1. a-HfO<sub>2</sub> with a surface OH coverage of 6.7 per nm², reaction Si2H6 → SiH2(SiH3)* + H*, 1.19 nm² surface unit cell: HSE06-D3(BJ)//r²SCAN+rVV10 (remark: not checked against measurements; one patch of a glass that a learned potential made; other bonds change too) annealed-surface reaction energy, separated reactants to adsorbed products -0.22 eV
2. clean (100) surface of TiN, reaction [CH3S]* + Mo(CO)6 → [CH3S]Mo(CO)5* + CO at a full inhibitor layer of methanethiol (bound by MeSH → CH3S* + ½ H2; 6.2 per nm²), 1.78 nm² surface unit cell: optB88-vdW//r²SCAN+rVV10 (remark: not checked against measurements) energy of the adsorbed products relative to the separated reactants 0.44 eV, reaction energy from the separated reactants to the separated products 0.46 eV
3. clean Ru(0001), reaction Ru(acac)3 → Ru(acac)2* + acac* (Ru(acac)3 = tris(acetylacetonato)ruthenium) at a full inhibitor layer of acetic acid (bound by AcOH → C2H3O2* + ½ H2; 7.6 per nm²), less one molecule per cell,, 1.57 nm² surface unit cell: optB88-vdW//r²SCAN+rVV10 (remark: not checked against measurements; a surface atom is drawn up, over an unknown barrier; from a constrained structure, not a true saddle) E<sub>TS</sub> relative to the separated reactants 4.87 eV, reaction barrier from the adsorbed state 6.25 eV, change in transition-state energy due to the inhibitor (inhibited − uninhibited, most favorable site on each) 7.78 eV